Simulation summary

## SnSb₂Se₂Te₂, 2D sheet
HSE06@PBE results
calculated direct gap E_g,dir: 0.508 eV